orthorhombic CuAu<sub>3</sub> (Pmmm), (110) facet, 8.1 Å thin film by r2SCAN meta-GGA => work function Φ 4.98 eV
ordered Sn<sub>0.5</sub>Ge<sub>0.5</sub>Sb<sub>2</sub>Te<sub>4</sub>, substitutional As impurity at the Te site (site 1 of 4) in a sheet, 1 of 16 replaced by DFT (PBEsol) => work function Φ 4.90 eV
MgY2Ag, (110) film, about 10 Å thick, with Cd for the outermost Ag by DFT (PBEsol) => work function Φ 3.75 eV
rhombohedral Cu<sub>3</sub>Pd<sub>3</sub>Pt (R-3), (10-11) facet, 11.0 Å thin film by DFT (PBEsol) => work function Φ 5.02 eV
Ga6Se5S, Bi substituting for Se (site 4 of 5) in a sheet, 1 in 15 by DFT (PBEsol) (remark: doubtful) => work function Φ 5.50 eV
monoclinic Mo<sub>8</sub>NbTa<sub>2</sub> (C2/m), (100) facet, 7.8 Å thin film by DFT (PBEsol) => work function Φ 4.15 eV
BaPt4Si4 (I4/m), (100) surface, 16.9 Å film by r²SCAN+SOC => work function Φ 4.23 eV
monoclinic Sc<sub>6</sub>Se<sub>5</sub> (C2/m), (110) facet, 10.8 Å thin film by r2SCAN meta-GGA => work function Φ 2.96 eV
orthorhombic Ag<sub>4</sub>Pd<sub>3</sub> (Immm), (010) facet, 7.9 Å thin film by HSE06 hybrid DFT (remark: doubtful) => work function Φ 4.55 eV
orthorhombic ordered Sb<sub>2</sub>Se<sub>0.5</sub>Te<sub>2.5</sub> (Imm2), (100) facet, 6.5 Å thin film by SCAN+rVV10 => work function Φ 4.68 eV
hexagonal Ru<sub>5</sub>W (P-62m), (10-10) facet, 12.2 Å thin film by TM => work function Φ 4.53 eV
hexagonal Sn<sub>2</sub>InLa<sub>6</sub> (P-62m), (10-10) facet, 15.0 Å thin film by r2SCAN meta-GGA => work function Φ 2.72 eV
PtPd5GeSi2 (Amm2), (010) surface, 16.7 Å film by r²SCAN+SOC => work function Φ 4.66 eV
cubic Al<sub>2</sub>CuPd (Fm-3m), (110) facet, 10.6 Å thin film by r²SCAN+SOC => work function Φ 4.76 eV
monoclinic CrWV<sub>3</sub> (C2/m), (001) facet, 11.7 Å thin film by DFT (PBEsol) => work function Φ 3.86 eV
monoclinic RhSrBaO<sub>3</sub> (C2/m), (100) facet, 13.0 Å thin film by r2SCAN meta-GGA => work function Φ 2.19 eV
tetragonal ZnAgSc<sub>4</sub> (P4/mmm), (110) facet, 6.9 Å thin film by r²SCAN+rVV10 => work function Φ 3.27 eV
monoclinic Ni<sub>7</sub>Nb<sub>2</sub> (C2/m), (001) facet, 17.6 Å thin film by DFT (PBEsol) => work function Φ 5.16 eV
monoclinic ZnMg<sub>3</sub>Ca (P2<sub>1</sub>/m), (010) facet, 8.5 Å thin film by OFR2 => work function Φ 3.34 eV
IrB (Pnma), (010) surface, 7.6 Å film by SCAN+rVV10 => work function Φ 5.18 eV
Ta<sub>2</sub>PtS<sub>4</sub>Se<sub>2</sub>, ultrathin sheet by HSE06 hybrid DFT => work function Φ 5.40 eV
ScPt2Zn (I-4m2), (100) surface, 7.6 Å film by r2SCAN meta-GGA => work function Φ 4.24 eV
InRuZr, film, in (010) orientation,, ~12 Å thick ({001} of the parent tetragonal lattice), outermost In replaced by Zn by HSE06 hybrid DFT => work function Φ 2.87 eV
tetragonal Ru<sub>5</sub>TaTi<sub>4</sub> (P4/mmm), (110) facet, 6.5 Å thin film by r²SCAN+SOC => work function Φ 4.62 eV
Zr6ZnSb2 (P-62m), (10-10) surface, 13.2 Å film by HSE06 hybrid DFT => work function Φ 3.59 eV
hexagonal Hg<sub>3</sub>Sr (P6<sub>3</sub>/mmc), (0001) facet, 7.6 Å thin film by DFT (PBEsol) => work function Φ 3.64 eV
L12 Pd<sub>3</sub>Fe (Pm-3m), (311) facet, 6.9 Å thin film by HSE06 hybrid DFT (remark: doubtful: the cells may be in different spin or electronic states, so their differences needn't come from the stated change) => work function Φ 4.61 eV
tetragonal SnSc<sub>3</sub>O (P4/mbm), (101) facet, 12.7 Å thin film by DFT (PBEsol) => work function Φ 2.98 eV
tetragonal CuRh<sub>2</sub>W (I4/mmm), (100) facet, 7.7 Å thin film by WC => work function Φ 4.76 eV
Sc3BC3 (P4/mmm), (110) surface, 7.0 Å film by DFT-LDA => work function Φ 4.01 eV
monoclinic Sn<sub>2</sub>AgLa<sub>8</sub> (C2/m), (010) facet, 8.0 Å thin film by DFT (PBEsol) => work function Φ 3.15 eV
La2Sc4Ge3O2 (I4/mmm), (101) surface, 4.2 Å film by DFT-LDA => work function Φ 2.66 eV